monoclinic Hf3WTi2N6 [C2/m]
functional: PET-OMAD-S (machine-learned potential)
remark: without LO-TO splitting
highest Γ-point phonon frequency: 617 1/cm